Formula  Method  Magnetic moment [μ_B/atom]
fcc Pd  PBEsol  0.0